Computed values

Crystal  Symmetry  System  Functional  Remark  Result
ScSb5Se6Te3  Cm  -  r2SCAN+D3(BJ)  -  volume 28.4 Å3/atom
Cs2OsCl5Br (100)  I4mm  7.3 Å thin film  HSE12s  -  calculated E_gap 1.85 eV
Au5CuBi4  -  (110) film, about 12 Å thick  DFT (PBEsol)  -  unit-cell parameter a 5.951 angstrom; length of lattice vector b 12.15 angstrom; mean distance to the closest neighbouring atom 2.691 angstrom; distance between the outermost atomic planes 10.68 angstrom
Pb7S3Se3Te  Cm  Sn substituting for Pb (site 2 of 7), 1 in 21  r2SCAN meta-GGA  -  unit-cell parameter a 7.511 angstrom; length of lattice vector b 4.338 angstrom; unit-cell edge length c 24.91 angstrom; average bond length at the dopant site (6 nearest neighbors) 2.992 angstrom; relative change in volume per atom -0.352 %
La3Ag2Al4  -  (001) slab, ≈8-Å-thick layer with the outermost Al substituted by In, indices in the ordered crystal's lattice basis  HSE06 hybrid DFT  -  WF 3.60 eV
Ba5Cd6  P-6m2  -  PET-OMat-S (machine-learned potential)  -  ΔE_f -0.27 eV per atom
TeAsCl  P63mc  sheet, 2 layers  HISS  -  effective mass of electrons 0.20 m_e
TaPdZn2 (110)  P4/mmm  10.1 Å thin film  HSE06 hybrid DFT  -  average DOS within approximately ±0.2 eV of the Fermi level 0.440 states/eV per atom
Y2Pt4InAl  -  (10-10) slab, approximately 8 Å thick, with Co on the outermost Pt sites  HISS  -  average DOS within approximately ±0.2 eV of the Fermi level 0.421 states/eV per atom; electron spin polarization in an energy window around E_F -0.25 %; highest spin moment of any atom 1.906 μ_B
Mg10NiRh7Bi2  I4/mmm  pair in the close arrangement  DFT-LDA  -  average DOS within approximately ±0.4 eV of the Fermi level 0.535 states/eV per atom
CsAcTe2  R-3m  -  r2SCAN meta-GGA  -  effective mass of electrons 0.49 m_e
Cs2IrFCl5 (100)  I4mm  10.7 Å thin film  HSE03  -  highest spin moment of any atom 0.587 μ_B
Li6CuB4O10  P1  neutral O vacancy (site 8 of 10), 42-atom cell, from the pure elements  TPSS  doubtful: it includes the strain energy of another functional's geometry  defect formation enthalpy ΔH_f 5.69 eV
La3Rh2In3  P31m  neutral In-on-Rh antisite, periodic cell with 24 atoms  HSE06 hybrid DFT  -  average DOS within approximately ±0.4 eV of the Fermi level 0.564 states/eV per atom
Fe14CoGe  Cmmm  neutral Fe vacancy (site 3 of 6), 32-atom cell  DFT (PBEsol)  -  average DOS within approximately ±0.4 eV of the Fermi level 1.001 states/eV per atom; electron spin polarization in an energy window around E_F -0.71 %; net μ_spin per cell 63.17 μ_B; highest spin moment of any atom 2.441 μ_B
Nb6TaMo  Cmcm  -  r2SCAN meta-GGA  -  theoretical density 9.814 g/cm^3; mean distance to the closest neighbouring atom 2.832 angstrom; unit-cell parameter a 6.578 angstrom; length of lattice vector b 13.10 angstrom; unit-cell edge length c 6.551 angstrom; mean nearest-neighbour (NN) distance of molybdenum for a coordination number of 8 2.826 angstrom
VAu6Cu  Pmmm  substitutional Zn impurity at the Cu site, 1/4 substitution  r2SCAN meta-GGA  doubtful: the cells may be in different spin or electronic states, so their differences needn't come from the stated change  average DOS within approximately ±0.4 eV of the Fermi level 0.566 states/eV per atom
211 MAX phase Ta2AlC  -  substitutional Mo impurity at the Ta site, 1/16 substitution  r2SCAN+rVV10  -  average DOS within approximately ±0.4 eV of the Fermi level 0.315 states/eV per atom
Zr4CoIrPt2Cu4Al4  I-42m  -  HISS  -  average DOS within approximately ±0.4 eV of the Fermi level 0.404 states/eV per atom
NbMo3S4Se4  Cm  two-dimensional structure, 2-layer  BEEF-vdW  -  WF 5.88 eV
CsLiPbSe2  C2/m  (110) surface, 8.6 Å film  DFT (PBEsol)  -  ionisation energy 3.86 eV
MgZnO2  C222  neutral O vacancy (site 1 of 2), 24-atom cell  HSE06 hybrid DFT  -  average nearest-neighbor outward relaxation at the defect site -0.070 angstrom; maximum atomic displacement in the host lattice 0.227 angstrom
CuAlSTe  Cc  -  HSE06 hybrid DFT  -  unit-cell parameter a 8.060 angstrom; length of lattice vector b 8.061 angstrom; unit-cell edge length c 6.823 angstrom; theoretical density 4.563 g/cm^3; mean distance to the closest neighbouring atom 2.379 angstrom; conventional unit-cell parameter β 124.8 °
MgPd2 (100)  Pnma  10.9 Å thin film  HISS  -  calculated E_gap 0.00 eV